Q: What does r2SCAN+rVV10 give for PtTe (R-3m) (at 300 K)?
A: The median free path (heat carriers) is 78 nm, the median speed (heat carriers) is 1.5 km/s and the median lifetime (heat carriers) is 46 ps.

Task: estimate the DFT-r2SCAN result for Ba2GeSi3O10 (P21) (at 300 K).
Answer: frequency below which heat is carried in 100 nm grains (50%) 61 cm-1 and frequency below which heat is carried in 100 nm grains (90%) 403 cm-1